When Pd3Sb (Pm-3m, #221) (using the Ni3Sb cell parameters) is calculated with DFT (r2SCAN), the mean density of states in a window of roughly ±0.2 eV centred on EF is 0.505 states/eV per atom, the mean Fermi speed is 5.094 10⁵ m/s, the G_VRH is 133.4 GPa, the Young's modulus (Voigt–Reuss–Hill average) is 370.2 GPa, the stiffness matrix element C11 is 665.7 GPa and the stiffness matrix element C12 is 489.4 GPa.
When F6NaRbRh (P312, #149) is calculated with hybrid DFT (HSE06), the lowest zone-center optical phonon frequency (negative if imaginary) is 21.09 cm-1.
When AuCo3InNi (P-6m2, #187) is calculated with PET-OMat-S (machine-learned potential), the mean atomic volume is 13.9 Å3/atom.
When AlHfPt2 (Fm-3m, #225) is calculated with HSE12s, the calculated band-gap energy is 0.00 eV.
When Mg3N2 (P-3m1, #164) ((11-20) in-plane biaxial strain of -3%) is calculated with DFT (r2SCAN), the mean atomic volume is 11.0 Å3/atom.
When GeSb (Pmna, #53) (using the SnSb cell parameters) is calculated with AM05, the calculated band-gap energy is 0.00 eV.
When Ge4SeTe3 (Pm, #6) (pressurized to 4 GPa) is calculated with DFT (r2SCAN), the calculated lowest direct bandgap is 0.285 eV.
We ran DFT (r2SCAN) on MnRhCoGe (F-43m) (remark: without LO-TO splitting) and found that its highest-frequency Γ mode without LO–TO splitting is 260 cm-1.